Sr2CdO3 in P-3m1 | r2SCAN+D4 | cell volume per atom: 15.5 Å^3/atom
Ti2AlC MAX phase in P63/mmc, Sn substituting for Al, 5.56% Sn | r2SCAN meta-GGA | lattice constant a: 3.060 Å | c: 13.72 Å | average bond length at the dopant site (12 nearest neighbors): 3.019 Å | volumetric strain based on volume per atom: 0.387 %
SrIrO4 in C2/c | DFT (PBEsol) | cell volume per atom: 14.8 Å^3/atom
Pd5BiSe2 in I4/mmm, two-dimensional (2D) nanosheet, 2-layer | r2SCAN+D3(BJ) | calculated bandgap energy: 0.00 eV
TiNbCo2Cu in Pmc21 | PET-OMat-S (machine-learned potential) | incompressibility: 165 GPa
Mg2ZnHgSe2Te2 in Amm2 | MACE-MPA-0 (machine-learned potential) | modulus of rigidity (Hill average): 15.52 GPa | modulus of elasticity (Hill average): 41.18 GPa | ω_max(Γ) of the simulation cell: 260.4 cm⁻¹ | formation energy referenced to the Amm2 phases of Zn3HgSe2Te2 and Mg3HgSe2Te2: 14.80 meV per atom | Poisson's ratio (Voigt–Reuss–Hill average): 0.327 | longitudinal wave velocity of the polycrystalline aggregate: 3.491 km s⁻¹
SrAu4Zn6 in P-6m2, neutral Zn vacancy (V_Zn) (11-fold site), supercell of 33 atoms | r2SCAN meta-GGA | density of states N(E) averaged over approximately EF ± 0.4 eV: 0.332 states/eV per atom
Cs2KRhCl6 in Fm-3m, (110) face, 11.2 Å thin film | MACE-MPA-0 (machine-learned potential) | surface energy: 0.22 J m-2